Computed values

BeInAlSe4 (I-4) was studied in PBEsol, where its formation enthalpy equals -0.70 eV per atom.
VGeSb (I4mm) was studied in PBEsol, where its formation enthalpy equals -0.07 eV per atom.
NaLi2O9 (Imm2) was studied in MACE-MPA-0 (machine-learned potential) (remark: doubtful: it relaxed to a cell whose proportions differ from the given one's by over 8%), where its formation enthalpy equals -0.80 eV per atom.
Sc2In3Ga3N8 (P3m1) was studied in r2SCAN, where its formation enthalpy equals -0.69 eV per atom.
Cu2InAlTe2Se2 (P1) was studied in HSE06, where its formation enthalpy equals -0.57 eV per atom.
Sr2SSe (R-3m) was studied in RPA@r2SCAN, where its formation enthalpy equals -2.46 eV per atom.
Y2Fe2BC (Imma) was studied in PET-OMat-S (machine-learned potential), where its formation enthalpy equals -0.32 eV per atom.
Within LDA, Ti6HfTa2In3 (Cmmm) (remark: doubtful: it includes the strain energy of another functional's geometry) is found to have a formation enthalpy of -0.15 eV per atom.